DFT results

baddeleyite-type hafnia, W_i, charge -1, spin 1/2, about C1 symmetry, nucleus: O with 4 Hf at 2.15 to 2.30 Å and 1 W at 2.28 Å, 2.28 Å from the atom with the most spin
functional: r2SCAN on HSE06 geometries
quadrupole coupling eQVzz/h of ¹⁷O: -2.04 MHz
net spin on the atom (in its Voronoi cell): 0.028 electrons

quartz (silica) (space group P3221), Ge_Si–Ge_Si complex, charge -1, spin 1/2, about C1 symmetry, nucleus: O with 2 Ge at 1.72 to 1.92 Å, 1.92 Å from the atom with the most spin
functional: HSE06
remark: this charge is never the stable one; the sign means little, as η is near 1
quadrupole coupling eQVzz/h of ¹⁷O: 6.04 MHz
field-gradient asymmetry η: 0.95